r2SCAN+rVV10 gives the reaction Al(acac)* + 2 F* → Al vacancy + AlF2(acac)(g) at a top Al atom (originally bonded to 2 O and 2 F) on a-Al2O3 with 7.2 F/nm² (surface unit cell of 1.11 nm²) (remark: not checked against measurements; one patch of a glass that a learned potential made; the surface is metastable, as it has a lower form) an etch product desorption energy of 2.84 eV.
ωB97M-V//r2SCAN+rVV10 gives the reaction La(C2H5)* + 2 F* → La vacancy + LaF2(C2H5)(g) at a top La atom (originally bonded to 9 F) on LaF3(0001) surface (surface unit cell of 1.33 nm²) (remark: not checked against measurements) an etch product desorption energy of 6.32 eV.
ωB97M-V//r2SCAN+rVV10 predicts that the reaction InCl3(CO)2* + 3 H* (on O) → In vacancy holding 3 H + InCl3(CO)2(g) at a top In atom (originally bonded to 5 O) on clean In2O3(111) slab with the bixbyite structure (surface unit cell of 1.78 nm²) (remark: not checked against measurements; a state may be metastable) has an etch product desorption energy of 2.48 eV.
rev-vdW-DF2//r2SCAN+rVV10 predicts that the reaction Mg(CF3COO)* + Cl* → Mg vacancy + MgCl(CF3COO)(g) at a top Mg atom (originally bonded to 5 Cl) on MgCl2(10-14) surface (surface unit cell of 1.56 nm²) (remark: not checked against measurements) has an etch product desorption energy of 2.95 eV.
rev-vdW-DF2//r2SCAN+rVV10 gives the reaction Ni(PF3)* + 2 Cl* → Ni vacancy + NiCl2(PF3)(g) at a top Ni atom (originally bonded to 5 Cl) on NiCl2(10-14) surface (surface unit cell of 1.44 nm²) (remark: not checked against measurements; another spin state is close in energy; its electronic state is in doubt) an etch product desorption energy of 2.81 eV.
r2SCAN+rVV10 predicts that the reaction Al(Me2amd)2* + F* → Al vacancy + AlF(Me2amd)2(g) (Me2amd = N,N'-dimethylacetamidinate) at a top Al atom (originally bonded to 5 F) on α-AlF3(01-12) at the pentacoordinated surface site (surface unit cell of 1.92 nm²) (remark: not checked against measurements; a state may be metastable) has an etch product desorption energy of 4.90 eV.
HSE06-D3(BJ)//r2SCAN+rVV10 gives the reaction HfCl* + 3 F* → Hf vacancy + HfF3Cl(g) at a top Hf atom (originally bonded to already come out onto the surface, 6.3 Å from its site, and has 6 F) on fluorinated m-HfO2(-111) with 18.3 F/nm² (on a reconstructed surface, cell area 1.31 nm²) (remark: not checked against measurements; the surface has many rebuilt forms, and lower ones may exist; the surface is metastable, as it has a lower form) an etch product desorption energy of 2.64 eV.
r2SCAN+rVV10 gives the reaction Hf* + 4 F* → Hf vacancy + HfF4(g) at a top Hf atom (originally bonded to 6 F) on HfF4(100) surface (surface unit cell of 1.52 nm²) (remark: not checked against measurements) an etch product desorption energy of 3.65 eV.